Simulation summary

Task: estimate the LDA result for the CsF6HgLi (11-20) surface (space group P312, no. 149) (8.2-Å-thick slab) (remark: doubtful: the cells may differ in a second way, such as a distortion that only some of them made, so their differences needn't come from the stated change).
Answer: electron affinity 7.54 eV

Task: estimate the HSE06 result for the BrCl2LiMg (100) surface (space group P21/m, no. 11) (12.5-Å-thick slab).
Answer: electron affinity 2.15 eV

Q: What does LDA give for a two-dimensional crystal of ScSe3Si (space group R-3, no. 148) (1 ML)?
A: The electron affinity is 5.13 eV.

Q: What does PBEsol give for the GeIn2S (110) surface (space group I-42d, no. 122) (4.2-Å-thick slab)?
A: The electron affinity is 3.72 eV.

Q: What does r2SCAN+rVV10 give for the (11-20) surface of MgLa2MnO6 (space group R-3) (8.2 Å film)?
A: The electron affinity is 4.12 eV.

Q: What does LDA give for the (010) surface of SrCa4O5 (space group C2/m) (6.8 Å film)?
A: The electron affinity is 0.83 eV.

Task: estimate the HSE06+D3 result for a two-dimensional crystal of Bi5SbSe2Te7 (space group Cm, no. 8) (2L) (remark: doubtful).
Answer: electron affinity 4.50 eV

Task: estimate the HSE06+D3 result for a two-dimensional crystal of tetragonal bismuth oxide bromide (1 ML).
Answer: electron affinity 4.53 eV

Q: What does LDA give for the (010) surface of Bi3InS6 (space group P21/m) (8.0 Å film)?
A: The electron affinity is 4.39 eV.

Q: What does HSE06 give for the HgPb2S5Sn2 (010) surface (space group Cm, no. 8) (6.2-Å-thick slab)?
A: The electron affinity is 3.89 eV.

Task: estimate the LDA result for the (001) facet of tin dioxide (SnO2) (space group Fd-3m, no. 227) (8.9-Å-thick slab).
Answer: electron affinity 5.55 eV
In experiments on SnO2 (P42/mnm), the electron affinity is 4.8 eV.

Task: estimate the HSE06 result for the Al5As3Sb2 (010) surface (space group Cm, no. 8) (4.2-Å-thick slab).
Answer: electron affinity 3.51 eV